{"formula": "diamond cubic Si", "sg": "Fd-3m", "case": "Zn on Si's site next to interstitial O, charge -1, spin 1/2, about Cs symmetry, nucleus: Si with 4 Si at 2.35 to 2.36 Å, 7.27 Å from the atom with the most spin", "xc": "r2SCAN on HSE06 geometries", "Voronoi spin population of the atom [electrons]": 0.035}
{"formula": "alpha-quartz silicon dioxide", "sg": "P3_221, no. 154", "case": "C_Si-V_Si complex, charge -3, spin 1/2, about C1 symmetry, nucleus: Si with 4 O at 1.58 to 1.65 Å, 3.59 Å from the atom with the most spin", "xc": "HSE06", "remark": "HSE06, which gave the structure, may spread the hole too far", "Voronoi spin population of the atom [electrons]": 0.013, "s contribution to the site's PAW-sphere spin magnetisation [electrons]": 0.003, "l = 1 component of the spin population in the atom's PAW sphere [electrons]": 0.006, "d-orbital spin population in the atom's PAW sphere [electrons]": 0.007}
{"formula": "4H-silicon carbide", "sg": "P6_3mc, no. 186", "case": "Cl_C-H_i complex, 4H polytype, charge +1, spin 1/2, on the quasi-cubic site of C, about C1 symmetry, nucleus: Cl with 4 Si at 2.21 to 2.51 Å, part of the defect, 2.51 Å from the atom with the most spin", "xc": "r2SCAN on HSE06 geometries", "Voronoi spin population of the atom [electrons]": 0.023}
{"formula": "A-type lanthana", "case": "V_O-H_i complex, charge -2, spin 3/2, on the O site with 4 La at a mean 2.39 Å, about C3v symmetry, nucleus: O with 4 La at 2.31 to 2.46 Å, 2.41 Å from the atom with the most spin, mean of 3 alike", "xc": "r2SCAN on HSE06 geometries", "remark": "the ground state is unsure", "Voronoi spin population of the atom [electrons]": 0.133}